{"formula": "CuInSTe(011) surface", "sg": "I2_12_12_1, no. 24", "case": "Cu termination above S, from the bulk band edges", "xc": "HSE", "electron affinity [eV]": 4.57}